Computed values

1. Cu2BeGeTe4 (I-42m): DFT-r2SCAN formation energy -0.19 eV/atom
2. BaHCl3 (P2_1/c): r2SCAN+rVV10 formation energy -2.03 eV/atom
3. Li4FeW2SbO12 (P1): r2SCAN+U magnetic moment per atom 0.00 Bohr magnetons per atom
4. Na15AgPt8H16F64 (C2): DFT-r2SCAN formation energy -2.08 eV/atom
5. V6OsSi (vanadium osmium silicide) (Pm-3), (211) slab: DFT-r2SCAN work function φ 4.25 eV
6. anti-ThCr2Si2-type Gd2BiO2, (103) slab: DFT-r2SCAN work function φ 3.31 eV
7. Be2SeS (P-4m2): DFT-r2SCAN density ρ 3.40 g/cc, ΔE vs. competing phases 16 meV/atom, atomization energy per atom 4.33 eV/atom
8. NaLa16Cu15Sb32 (sodium lanthanum copper antimonide) (I-42m): DFT-r2SCAN bulk modulus 69 GPa
9. Hf3Pd4As4 (hafnium palladium arsenide) (Immm): DFT-r2SCAN formation energy -0.69 eV/atom
10. MoHg8As7P8 (P1): DFT-r2SCAN density ρ 6.80 g/cc, ΔE vs. competing phases 192 meV/atom, atomization energy per atom 2.25 eV/atom
11. Y2ZrCo2 intermetallic (Immm), (001) slab: DFT-r2SCAN surface energy per unit area 1.30 J/m²
12. lizardite (Mg3Si2O5(OH)4) (P31m), scheme: MBD-FI, parts: layers: HSE06+TS (on r2SCAN+rVV10's structures) HSE06+TS exfoliation energy 49.3 meV Å⁻²